formula, symmetry, observed, functional, density (RPA) [g/cm³]
Al2GeO5, Pnnm, -, derived from the RPA on the volume (on r2SCAN's orbitals), 3.77
HfOS (hafnium oxysulfide), P2₁3, -, derived from the RPA on the volume (on r2SCAN's orbitals), 8.33
Li2MgCdHfO5, Cm, -, derived from the RPA on the volume (on r2SCAN's orbitals), 6.56
BaH₂ (barium dihydride), P6₃/mmc, "BaH2 (Pnma): density 4.21 g/cm³ (273 K, printed as specific gravity)", derived from the RPA on the volume (on r2SCAN's orbitals), 4.61
Re2Ru3Os2Ir5, Amm2, -, derived from the RPA on the volume (on r2SCAN's orbitals), 19.85
SiO₂ (silicon(IV) oxide), Cmc2₁, SiO2 (hexagonal): density 2650 kg/m³ (298 K), derived from the RPA on the volume (on r2SCAN's orbitals), 2.05
SrCdHf₂O₆, Pmn2₁, -, derived from the RPA on the volume (on r2SCAN's orbitals), 8.38
SiB2O5, P3121, -, derived from the RPA on the volume (on r2SCAN's orbitals), 2.43